First-principles data

WMo2N3 [#12]
functional: rev-vdW-DF2
remark: doubtful: it includes the strain energy of another functional's geometry
heat of formation: -0.57 eV atom⁻¹